Calculated properties

[vdW-DF2] SiO₂ (I4̄, tetragonal): formation energy = -2.9 eV/atom; vs experiment: SiO2 (phase not stated): formation enthalpy = -911 kJ/mol